{"formula": "cubic scandium trialuminide", "sg": "Pm-3m", "case": "Pd randomly substituted for Al, concentration 4% on the aluminum sublattice, 2.9 per 100 sites overall", "xc": "PBEsol", "typical d_NN(Pd–Pd) [Å]": 5.19, "typical d_NN(Pd→Sc) [Å]": 2.93, "typical d_NN(Pd→Al) [Å]": 2.76, "typical d_NN(Sc–Sc) [Å]": 4.01, "typical d_NN(Sc→Al) [Å]": 2.86, "typical d_NN(Al–Al) [Å]": 2.86}